Simulation summary

We ran PET-OMat-S (machine-learned potential) on Hg2BeTe3 (space group Imm2, #44) (remark: without LO-TO splitting) and found that its top optical phonon is 425 cm-1.
We ran DFT (PBE) on ordered Cd0.5Zn0.5MnSe2 (space group Pm, #6) (-1.5% biaxial strain in the (100) plane) and found that its longest distance from Se to its first shell of neighbours is 2.645 Å and its strain normal to the (100) plane is 1.291 %.
We ran r2SCAN meta-GGA on VReS4 (space group P-3m1, #164) (+1.5% biaxial strain in the (0001) plane) and found that its calculated band gap is 0.00 eV.
When ScZnAlO4 (space group R3m) is calculated with DFT (PBEsol), the elastic constant C33 is 275.0 GPa and the elastic constant C44 is 52.31 GPa.
We ran DFT-LDA on PtCoNi6 (space group P4/mmm, #123) and found that its density of states within about 0.2 eV of the Fermi level is 1.508 states/eV per atom, its spin polarisation near the Fermi level is -66.31 % and its largest spin moment on one atom is 1.722 μB.
We ran PET-OMat-S (machine-learned potential) on ordered MoZr0.5Ti0.5N2 (space group Pmm2, #25) and found that its lowest optical phonon at the zone centre (negative if imaginary) is -162.0 cm⁻¹.
When ordered In0.25Al0.75P (space group R3m, #160) is calculated with WC, the mean electron mass is 0.33 m_e.
We ran MACE-MPA-0 (machine-learned potential) on θ-tantalum(III) nitride (+2.4% uniaxial strain along [1-100], other dimensions held) and found that its energy relative to the unstrained cell is 13.05 meV/atom and its uniaxial stress, positive in tension is 15.95 GPa.